Simulation summary

Er2Ti2O7 (space group Fd-3m) by r²SCANh (remark: 4f levels left out) → computed minimum direct band gap 4.19 eV
(110)-oriented Fe5Ga3 surface (space group Cmmm, orthorhombic) by DFT (r2SCAN) → E_vac − EF 4.49 eV
Sr2YOsO6 (space group P2_1/c, monoclinic) by hybrid DFT (HSE06) → computed minimum direct band gap 2.41 eV
Ag2AlBSe4 (space group I-4, tetragonal) by DFT (r2SCAN) → atomic volume 21.8 Å³ per atom
Ba3Fe10SnO20 (space group C2/m, monoclinic) by hybrid DFT (HSE06) → computed electronic band gap 3.80 eV
ZrW2O8 (space group P-3m1) by the RPA on parting layers (on PBEsol's orbitals, with optB86b-vdW's spacing and relaxation) → E_exf (RPA) 27.4 meV Å⁻²
MgZn2As2 (space group P-3m1) by hybrid DFT (HSE06) → computed electronic band gap 0.71 eV
Hg2CdSe2S (space group Cmc2_1, orthorhombic) by HSE06+D3 → enthalpy of formation -0.41 eV per atom